W3B2 (P4/mbm), face: (2 0 1), rich: B / LDA / γ_(201) (most stable termination, B-rich limit): 3.17 J m-2 / Φ of the (201) surface (lowest-energy termination, B-rich limit): 5.10 eV
MgHg2Cd2Te5 (I-4m2, #119), C_i defect / r2SCAN+rVV10, against HSE06's band edges / donor ionization energy ΔED from the conduction band edge: 0.72 eV / acceptor ionization energy ΔEA from the valence band edge: 0.87 eV / min(ET − EV, EC − ET) for the deepest defect level: 0.33 eV
(20-1)-oriented Ta2NbTe6 surface (C2/m, #12) / the study of adsorption in HSE06 (starting from r2SCAN+rVV10's structures) / H adsorption energy (HSE06): 0.32 eV
(130)-oriented Ta4N5 surface (I4/m, #87) / r²SCAN / work function Φ: 3.14 eV
PtSc6S4 (Cmcm, #63) / r²SCAN / density ρ: 4.79 g/cc / signed distance to the hull of all other phases (positive above): 8 meV per atom / E_coh: 5.61 eV/atom / DOS at the Fermi level: 0.45 per eV per atom
Cu6InGe (Pmm2), (001) surface / r²SCAN / Ead (intact H2O, r2SCAN): -0.43 eV
LiMg2Ag2 (I4/mmm, #139) / r²SCAN / mean atomic volume: 17.9 Å³ per atom
(110)-oriented half-Heusler NiZnSb surface, ISPIN = 1 / r²SCAN / work function Φ: 4.69 eV
Ca8La8Co7PdNb8O48 (P1, #1) / HSE06 / mean atomic volume: 12.5 Å³ per atom
Ge3P4 (P-43m, #215) / r²SCAN / incompressibility: 64 GPa
MgHgZn2Se4 (I-42m) / r2SCAN+rVV10 / modulus of rigidity (G): 21 GPa / Young modulus: 55 GPa
(31-1)-oriented Hf2Zr2N3 surface (C2/m, #12) / r²SCAN / work function Φ: 2.85 eV
tetragonal KN3 (I4/mcm) / HSE06 / calculated minimum direct band gap: 5.53 eV
Ag2PbHgSeS3 (Cm, #8) / r2SCAN+rVV10 / enthalpy of formation: -0.16 eV/atom
Nd2SiI2 (R-3m) / HSE06+D3 / density ρ: 5.71 g/cc / signed distance to the hull of all other phases (positive above): 28 meV per atom
bismuth oxyselenide (Bi2O2Se) (I4/mmm, #139) / DD-r2SCANH with spin-orbit coupling / calculated energy band gap: 1.00 eV
Al2WO6 (P42/mnm, #136) / HSE06 / calculated minimum direct band gap: 3.05 eV / calculated band gap with SOC: 3.04 eV
inverse spinel nickel ferrite (Imma, #74) / r2SCAN+U (on a learned potential's structures, which DFT didn't relax again where its forces were small, with any size correction from that potential's own relaxations) (remark: here with no correction for the supercell's size) / 3D O vacancy migration barrier: 1.04 eV
ZrSn2O6 (P-31m, #162) / r²SCAN / modulus of rigidity (G): 102 GPa / Young modulus: 261 GPa
Ni16P32Se (R3, #146), ISPIN = 1 / r²SCAN / enthalpy of formation: -0.35 eV/atom
WAl15Sb12As4 (R3m, #160) / r2SCAN+rVV10 / incompressibility: 61 GPa
(121)-oriented Th4As3S surface (P2/c, #13) / r²SCAN / Ead (intact NH3, r2SCAN): -0.99 eV
Y3ThSb4 (Cmmm, #65) / r2SCAN+rVV10 / mean atomic volume: 30.2 Å³ per atom
Mn3Co3Ga2 (Pmmm, #47) / r²SCAN / incompressibility: 100 GPa
LaBiOSe2 (P4/nmm, #129) / optB86b-vdW / mean atomic volume: 25.0 Å³ per atom
cubic perovskite CsCdF3 (Pm-3m) / r²SCAN / enthalpy of formation: -2.73 eV/atom
Cd4TeSe3 (P-43m), (100) surface / r2SCAN+rVV10 / surface energy: 0.52 J m-2
cation-ordered wurtzite Zn3WN4, reaction: release_N2 / the RPA on a reaction (on r2SCAN's orbitals) / RPA decomposition energy per N2 released: 1.09 eV per molecule
(100)-oriented Er2MgSe4 surface (Fd-3m, #227) / r2SCAN+rVV10 / surface energy: 0.67 J m-2
NaZn2F5 (Cmcm), (110) surface / r2SCAN+rVV10 / surface energy: 0.56 J m-2
Ti3AlC2 (P63/mmc) / GGA-PBEsol / modulus of rigidity (G): 135 GPa / Young modulus: 320 GPa [measured: shear modulus = 124 GPa, Young's modulus = 297 GPa]
chalcopyrite zinc silicon phosphide (I-42d, #122) / the study of doping limits (r2SCAN, against HSE06's band edges) / p-type Fermi level limit above Ev: -0.08 eV / upper limit of the Fermi level under n-type doping, measured down from the CBM: -0.07 eV / lesser of the p-type doping limit above EV and the n-type doping limit below EC: -0.08 eV